First-principles data

* LiInPo2 (No. 115): r²SCAN shear modulus G 9 GPa, E-modulus 25 GPa
* MgSO4·5H2O (P-1): r2SCAN+rVV10 shear modulus G 19 GPa, E-modulus 50 GPa
* Mg12Cd2Zn4Ni3O21 (No. 164): r2SCAN+U shear modulus G 104 GPa, E-modulus 260 GPa
* ZrCoGe (No. 189): r²SCAN shear modulus G 88 GPa, E-modulus 222 GPa
* Na2MgSc2Te5 (P3m1): r²SCAN shear modulus G 17 GPa, E-modulus 43 GPa
* Cu8In6RhSnO16 (No. 2): r²SCAN shear modulus G 39 GPa, E-modulus 107 GPa
* InBi2Te (No. 164): r2SCAN+rVV10 shear modulus G 12 GPa, E-modulus 32 GPa
* Nb2Fe3Sn (No. 194): r²SCAN shear modulus G 70 GPa, E-modulus 183 GPa
* Lu3GaC (No. 221): PBEsol shear modulus G 79.8 GPa, E-modulus 187 GPa
* BeSiN2 (No. 8): r²SCAN shear modulus G 183 GPa, E-modulus 434 GPa
* RhPtZn2 (Fm-3m): r²SCAN shear modulus G 80 GPa, E-modulus 211 GPa
* TeO2F2 (No. 14): r2SCAN+rVV10 shear modulus G 41 GPa, E-modulus 97 GPa
* ZrF2 (No. 194): r2SCAN+rVV10 shear modulus G 45 GPa, E-modulus 108 GPa
* Cd4TeSe3 (Pmm2): r2SCAN+rVV10 shear modulus G 14 GPa, E-modulus 39 GPa
* Cs8CrO5(N3)3F (No. 1): r2SCAN+rVV10 shear modulus G 4 GPa, E-modulus 12 GPa
* Na2LiMnAs2 (No. 72): r²SCAN shear modulus G 20 GPa, E-modulus 51 GPa
* Sc2Br3 (C2/m): r2SCAN+rVV10 shear modulus G 12 GPa, E-modulus 31 GPa
* SrLuMgZr2N5 (No. 160): r²SCAN shear modulus G 117 GPa, E-modulus 286 GPa
* MnVBO4 (No. 62): r2SCAN+U shear modulus G 77 GPa, E-modulus 200 GPa
* WMoO4 (No. 65): r2SCAN+U shear modulus G 100 GPa, E-modulus 261 GPa
* NbV6W2 (No. 164): r²SCAN shear modulus G 75 GPa, E-modulus 198 GPa
* CeVO4 (No. 12): r²SCAN shear modulus G 28 GPa, E-modulus 67 GPa
* HgZnS2 (No. 33): r2SCAN+rVV10 shear modulus G 23 GPa, E-modulus 61 GPa
* CoRh2 (No. 194): r²SCAN shear modulus G 117 GPa, E-modulus 304 GPa
* K3SiTe3 (C2/m): r²SCAN shear modulus G 10 GPa, E-modulus 24 GPa
* SrCaRu2Os2As4 (No. 21): r²SCAN shear modulus G 42 GPa, E-modulus 106 GPa
* Zr2Be2Te (No. 187): r²SCAN shear modulus G 70.2 GPa, E-modulus 173 GPa
* Cr6CN3 (R3): PBEsol shear modulus G 140 GPa, E-modulus 366 GPa
* MgHfSe3 (No. 148): r2SCAN+rVV10 shear modulus G 32 GPa, E-modulus 83 GPa
* TiV2C (No. 129): r²SCAN shear modulus G 87 GPa, E-modulus 227 GPa
* MgMn2ZnGe2 (No. 99): r²SCAN shear modulus G 36 GPa, E-modulus 93 GPa
* YZnON (No. 156): r²SCAN shear modulus G 75 GPa, E-modulus 192 GPa